Formula	Space group	Method	Result
Bi2GeTe4 (0001) surface	R-3m, No. 166	the study of adsorption in HSE06+D4 (starting from r2SCAN+rVV10's structures)	adsorption energy ΔE_H calculated with HSE06+D4 1.27 eV
Y3ZnN (100) surface	Pm-3m, No. 221	the study of adsorption in HSE06+D4 (starting from r2SCAN's structures)	adsorption energy ΔE_H calculated with HSE06+D4 -0.98 eV
Pd6S (0001) surface	P-31c, No. 163	the study of adsorption in HSE06+D4 (starting from r2SCAN's structures)	adsorption energy ΔE_H calculated with HSE06+D4 -1.04 eV; adsorption energy ΔE_S calculated with HSE06+D4 -1.90 eV; HSE06+D4 adsorption energy difference (H minus S) 0.86 eV
Ti5Si3C (11-22) surface	P63/mcm, No. 193	the study of adsorption in HSE06+D4 (starting from r2SCAN's structures)	adsorption energy ΔE_H calculated with HSE06+D4 -1.13 eV